First-principles data

| crystal | symmetry | theory | result |
|---|---|---|---|
| LaNiZn11 | C2/m | r2SCAN | unscreened Drude plasma energy 4.68 eV; minimum unscreened plasma energy over polarizations 4.07 eV; lowest volume plasmon energy Ep 12.49 eV; −ε′/ε″ (633 nm) 0.18; solar absorptance αs (opaque) 32 %; daylight transmittance of a 10 nm film 15 % |
| W5NiIr6 | Immm | r2SCAN | unscreened Drude plasma energy 3.98 eV; minimum unscreened plasma energy over polarizations 3.05 eV; −ε′/ε″ (633 nm) 0.02; solar absorptance αs (opaque) 35 %; daylight transmittance of a 10 nm film 12 %; width of the photon-energy range with hyperbolic dispersion 0.00 eV |
| Zr2In | C2/m | r2SCAN | unscreened Drude plasma energy 3.10 eV; minimum unscreened plasma energy over polarizations 2.08 eV; lowest volume plasmon energy Ep 14.54 eV; solar absorptance αs (opaque) 43 %; daylight transmittance of a 10 nm film 19 %; width of the photon-energy range with hyperbolic dispersion 0.00 eV |
| Ag2Au3Zn8 | C2/m | r2SCAN | unscreened Drude plasma energy 7.04 eV; minimum unscreened plasma energy over polarizations 5.89 eV; lowest volume plasmon energy Ep 10.96 eV; −ε′/ε″ (633 nm) 1.3; solar absorptance αs (opaque) 21 %; daylight transmittance of a 10 nm film 23 % |
| RbMo3Te3 | P63/m | r2SCAN+rVV10 | unscreened Drude plasma energy 1.54 eV; minimum unscreened plasma energy over polarizations 0.15 eV; lowest volume plasmon energy Ep 0.67 eV; onset of interband transitions 1.39 eV; optical transparency window width ΔE above the plasmon 0.73 eV; solar absorptance αs (opaque) 62 % |
| ordered Zr0.5Ti0.5C | R-3m | r2SCAN | unscreened Drude plasma energy 3.58 eV; minimum unscreened plasma energy over polarizations 3.51 eV; lowest volume plasmon energy Ep 16.54 eV; solar absorptance αs (opaque) 50 %; daylight transmittance of a 10 nm film 29 %; width of the photon-energy range with hyperbolic dispersion 0.00 eV |
| Ca2Mg3Zn3Ge3 | P-62m | r2SCAN | unscreened Drude plasma energy 2.77 eV; minimum unscreened plasma energy over polarizations 2.14 eV; lowest volume plasmon energy Ep 13.03 eV; solar absorptance αs (opaque) 53 %; daylight transmittance of a 10 nm film 22 %; width of the photon-energy range with hyperbolic dispersion 0.00 eV |
| Ba2RhZrO6 | Fm-3m | r2SCAN | unscreened Drude plasma energy 1.78 eV; lowest volume plasmon energy Ep 0.83 eV; optical transparency window width ΔE above the plasmon 1.03 eV; solar absorptance αs (opaque) 81 %; daylight transmittance of a 10 nm film 82 %; average interband dielectric loss factor ε″ over the 800–2500 nm band 0.17 |